Computed values

vdW-DF-C09 gives a (110) film of VPtSi (about 8 Å thick (on the ordered crystal's own axes), with Zr for the outermost Si) an electron work function of 3.34 eV.

DFT-PBEsol predicts that LiMg7 (P-6m2, #187) has an a-axis lattice constant of 6.343 angstrom and a lattice parameter c of 5.052 angstrom.

DFT-PBE gives a Nb3B2(100) slab (P4/mbm, #127) (12.4 Å thin film) a surface energy γ of 3.14 J/m^2.

revPBE gives Rh3LaB2 (P6/mmm, #191) an electronic density of states near the Fermi level (within about 0.4 eV) of 0.456 states/eV per atom.